* LaH2Br (No. 166): PET-OMAD-S+D3(BJ) (machine-learned potential) (remark: without LO-TO splitting) highest-frequency Γ mode without LO–TO splitting 1082 cm-1
* C5H11NO2 (P21/c), at 6 GPa: rVV10 (remark: without LO-TO splitting) highest-frequency Γ mode without LO–TO splitting 3428 cm-1
* divanadium carbide (V2C) (No. 164): AM05 (remark: without LO-TO splitting) highest-frequency Γ mode without LO–TO splitting 708 cm-1
* Mo4Ag3 (No. 69): MACE-MPA-0 (machine-learned potential) (remark: without LO-TO splitting) highest-frequency Γ mode without LO–TO splitting 164 cm-1
* ScIn2Al2N5 (R3m): PET-OMat-S (machine-learned potential) (remark: without LO-TO splitting) highest-frequency Γ mode without LO–TO splitting 737 cm-1
* LaCrH6 (No. 166): hybrid DFT (HSE06) (remark: not the ground state; without LO-TO splitting) highest-frequency Γ mode without LO–TO splitting 1727 cm-1
* V3MoN2 (No. 156): DFT (PBEsol) (remark: without LO-TO splitting) highest-frequency Γ mode without LO–TO splitting 613 cm-1
* MgTiAg4 (Cmmm): SevenNet-0 (machine-learned potential) (remark: without LO-TO splitting) highest-frequency Γ mode without LO–TO splitting 216 cm-1
* CaAg2S2 (No. 141): SevenNet-0 (machine-learned potential) (remark: without LO-TO splitting) highest-frequency Γ mode without LO–TO splitting 304 cm-1
* Fe5InAl4 (P4/mmm): SevenNet-l3i5 (machine-learned potential) (remark: without LO-TO splitting) highest-frequency Γ mode without LO–TO splitting 338 cm-1
* lanthanum lutetium oxide (LaLuO3) (No. 156), +1.5% [11-20] uniaxial strain, lateral dimensions fixed: DFT (PBEsol) (remark: without LO-TO splitting) highest-frequency Γ mode without LO–TO splitting 514 cm-1
* HfAuAg (No. 107): MACE-MPA-0 (machine-learned potential) (remark: without LO-TO splitting) highest-frequency Γ mode without LO–TO splitting 167 cm-1
* Ga2AlPAs2 (P3m1): MACE-MPA-0 (machine-learned potential) (remark: without LO-TO splitting) highest-frequency Γ mode without LO–TO splitting 384 cm-1
* Sr6SnO8 (No. 225): SevenNet-0 (machine-learned potential) (remark: without LO-TO splitting) highest-frequency Γ mode without LO–TO splitting 471 cm-1
* TiV2Ga3 (Cmmm): DFT (PBEsol) (remark: without LO-TO splitting) highest-frequency Γ mode without LO–TO splitting 314 cm-1
* AgCu6 (R-3m): MACE-MPA-0 (machine-learned potential) (remark: without LO-TO splitting) highest-frequency Γ mode without LO–TO splitting 211 cm-1
* Ni2PdCuSn4 (No. 164): MACE-MPA-0 (machine-learned potential) (remark: without LO-TO splitting) highest-frequency Γ mode without LO–TO splitting 212 cm-1
* MnNi5 (P-62m): DFT (r2SCAN) (remark: without LO-TO splitting) highest-frequency Γ mode without LO–TO splitting 279 cm-1
* Cu2Cr3VS8 (No. 166): SevenNet-0 (machine-learned potential) (remark: without LO-TO splitting) highest-frequency Γ mode without LO–TO splitting 385 cm-1
* ordered Zn0.75Hg0.25S0.75Se0.25 (No. 38): Stillinger-Weber (force field) (remark: without LO-TO splitting) highest-frequency Γ mode without LO–TO splitting 445 cm-1
* Hf4NiGa (No. 124): DFT (PBEsol) (remark: without LO-TO splitting) highest-frequency Γ mode without LO–TO splitting 248 cm-1
* Yb2FeH6 (No. 225): DFT (PBEsol) (remark: without LO-TO splitting) highest-frequency Γ mode without LO–TO splitting 1755 cm-1
* Fe3Cu (Pm-3m): PET-OMat-S (machine-learned potential) (remark: without LO-TO splitting) highest-frequency Γ mode without LO–TO splitting 287 cm-1
* Ru4Co5 (No. 139): SevenNet-l3i5 (machine-learned potential) (remark: doubtful: it relaxed to a cell whose proportions differ from the given one's by over 8%; without LO-TO splitting) highest-frequency Γ mode without LO–TO splitting 292 cm-1